Simulation summary

formula; space group; system; functional; remark; result
alpha-quartz SiO2; P3_221, No. 154; Si vacancy defect next to a Li interstitial defect, charge -2, spin 1/2, about C1 symmetry, nucleus: Si with 4 O at 1.59 to 1.65 Å, 3.59 Å from the atom with the most spin; PBEsol on HSE06 geometries; HSE06, which gave the structure, may spread the hole too far; site spin magnetisation (Voronoi-cell integration) 0.014 electrons
isolated neutral Rh–W atom pair; -; lowest-energy electronic solution found, head-on encounter, energy as ECM; scalar-relativistic Hartree-Fock; "not checked against measurements; lacks spin-orbit coupling, which matters here"; "r_min at 10 eV 1.647 Å; r_min at 30 eV 1.414 Å; r_min at 100 eV 1.169 Å"
amorphous Ga-Zn oxide (Ga:Zn = 5:1); -; "O atom (bonded to 3 Ga; 2.55 Å from the defect) at interstitial H (charge -1; as H on metal; nearest metals Ga at 1.6 Å, Ga at 2.5 Å, Ga at 2.8 Å, Ga at 3.0 Å and Ga at 3.3 Å)"; LAK on r²SCAN geometries; "such values missed their lab check; a learned potential made the glass; usually not the lowest form at this charge"; ¹⁷O QCC (C_Q) 4.49 MHz
gas-phase reaction Ge(allyl)Cl3 → GeCl3 + allyl; -; -; a collision-limit estimate on ωB97M(2)//PBE0-D3(BJ); not checked against measurements; "log10 k∞ (s⁻¹), upper bound, 200 °C -11.3; log10 k∞ (s⁻¹), upper bound, 300 °C -6.0; log10 k∞ (s⁻¹), upper bound, 400 °C -2.3"